First-principles data

* Zr3SeS5, sheet: GFN1-xTB (tight binding) (remark: doubtful: the cell and its end members may not have kept one structure) mixing energy relative to isostructural ZrSe₂ and ZrS₂ sheets -10.73 meV/atom